Calculated properties

Calculations on Pd2Si2Sr (I4/mmm) (wavelength: 800, thickness: 10) with DFT-PBEsol yield a smallest eigenvalue of the plasma frequency tensor of 5.23 eV, an ω_p,mid/ω_p,max (principal values) of 0.96, an optical reflectance for 800 nm light of 69 %, a plasmonic quality factor −ε_1/ε_2 at 800 nm of 0.93, a L* of 78 and an a* value of 0.00.
With r2SCAN+rVV10, we obtain for BrITl (I-4m2) a smallest eigenvalue of the plasma frequency tensor of 0.13 eV, an α_sol (flat surface) of 60 %, a plasmonic quality factor −ε_1/ε_2 at 633 nm of 0.00, an optical reflectance for 633 nm light of 41 % and a polarised reflectance contrast ΔR at 633 nm of 79 points.
Calculations on Na8PdBi7Sb2 (P4/mmm) with r2SCAN+rVV10 yield a smallest eigenvalue of the plasma frequency tensor of 1.63 eV, an α_sol (flat surface) of 30 %, a plasmonic quality factor −ε_1/ε_2 at 633 nm of 2.32, an optical reflectance for 633 nm light of 68 %, a daylight transmittance at a film thickness of 10 nm of 59 % and a polarised reflectance contrast ΔR at 633 nm of 65 points.
Calculations on MoRuZr2 (Fm-3m) (wavelength: 633, thickness: 10) with DFT-r2SCAN yield a smallest eigenvalue of the plasma frequency tensor of 7.11 eV, an optical reflectance for 633 nm light of 53 %, a plasmonic quality factor −ε_1/ε_2 at 633 nm of 0.00, a L* of 78, an a* value of 0.00 and a b* value of 0.00.
With DFT-r2SCAN, we obtain for KBi (Pmma) (wavelength: 1550, thickness: 10) a smallest eigenvalue of the plasma frequency tensor of 1.90 eV, an ω_p,mid/ω_p,max (principal values) of 0.50, an optical transmission window width above the lowest-energy plasmon of 0.00 eV, an optical reflectance for 1550 nm light of 33 %, a plasmonic quality factor −ε_1/ε_2 at 1550 nm of 0.00 and a L* of 77.
Calculations on Mg6Hg3Ga2 (Ibam) with DFT-r2SCAN yield a smallest eigenvalue of the plasma frequency tensor of 4.11 eV and an ω_p,mid/ω_p,max (principal values) of 0.89.
With DFT-r2SCAN, we obtain for AgO3Tc (Pm-3m) a smallest eigenvalue of the plasma frequency tensor of 3.98 eV, an α_sol (flat surface) of 53 % and a T_vis (20 nm film) of 40 %.
Calculations on PbS19Sn2Zn19 (P3m1) (wavelength: 555, thickness: 200) with DFT-r2SCAN yield a smallest eigenvalue of the plasma frequency tensor of 0.00 eV, an ω_p,mid/ω_p,max (principal values) of 1, an optical reflectance for 555 nm light of 19 %, a plasmonic quality factor −ε_1/ε_2 at 555 nm of 0.00, a L* of 51 and an a* value of 4.
Calculations on KTa2S4 (Pmm2) with r2SCAN+rVV10 yield a smallest eigenvalue of the plasma frequency tensor of 0.33 eV, an α_sol (flat surface) of 73 %, a plasmonic quality factor −ε_1/ε_2 at 633 nm of 0.00 and an optical reflectance for 633 nm light of 25 %.
With DFT-r2SCAN, we obtain for AcBiTe (P4/nmm) a smallest eigenvalue of the plasma frequency tensor of 0.63 eV, an α_sol (flat surface) of 50 %, a plasmonic quality factor −ε_1/ε_2 at 633 nm of 0.00, an optical reflectance for 633 nm light of 34 % and a daylight transmittance at a film thickness of 10 nm of 71 %.
Calculations on AgCd2F6Nb (P-31m) with DFT-r2SCAN yield a smallest eigenvalue of the plasma frequency tensor of 0.11 eV, an α_sol (flat surface) of 38 %, a plasmonic quality factor −ε_1/ε_2 at 633 nm of 2.68, an optical reflectance for 633 nm light of 63 % and a daylight transmittance at a film thickness of 10 nm of 90 %.
Calculations on Cs2I4Se (I4/mmm) (wavelength: 633, thickness: 10) with DFT-r2SCAN yield a smallest eigenvalue of the plasma frequency tensor of 0.02 eV, an ω_p,mid/ω_p,max (principal values) of 1, an optical transmission window width above the lowest-energy plasmon of 3.52 eV, an optical reflectance for 633 nm light of 43 %, a plasmonic quality factor −ε_1/ε_2 at 633 nm of 0.00 and a L* of 43.
Calculations on I2Rb3 (R-3m) with DFT-r2SCAN yield a smallest eigenvalue of the plasma frequency tensor of 0.06 eV, an α_sol (flat surface) of 78 %, a plasmonic quality factor −ε_1/ε_2 at 633 nm of 0.03, an optical reflectance for 633 nm light of 17 %, a polarised reflectance contrast ΔR at 633 nm of 48 points and an ω_p,mid/ω_p,max (principal values) of 1.
Calculations on Cu4ScZn (F-43m) (wavelength: 633, thickness: 10) with DFT-PBE yield a smallest eigenvalue of the plasma frequency tensor of 4.50 eV, an optical reflectance for 633 nm light of 67 %, a plasmonic quality factor −ε_1/ε_2 at 633 nm of 0.55, a L* of 83, an a* value of 3 and a b* value of 6.
With DFT-PBEsol, we obtain for CaHf3S6 (C2/m) (wavelength: 633, thickness: 10) a smallest eigenvalue of the plasma frequency tensor of 1.50 eV, an ω_p,mid/ω_p,max (principal values) of 1, an optical transmission window width above the lowest-energy plasmon of 0.64 eV, an optical reflectance for 633 nm light of 18 %, a plasmonic quality factor −ε_1/ε_2 at 633 nm of 0.00 and a L* of 59.
With DFT-r2SCAN, we obtain for Li9Cu5Si5 (R3m) a smallest eigenvalue of the plasma frequency tensor of 4.62 eV, an α_sol (flat surface) of 37 %, a plasmonic quality factor −ε_1/ε_2 at 532 nm of 0.00, an optical reflectance for 532 nm light of 16 %, a daylight transmittance at a film thickness of 10 nm of 76 % and a polarised reflectance contrast ΔR at 532 nm of 12 points.